With AM05, we obtain for ordered ZnSe0.5S0.5 [No. 115] a ΔH_mix relative to ZnSe (F-43m) and ZnS (F-43m) of 10.29 meV atom⁻¹.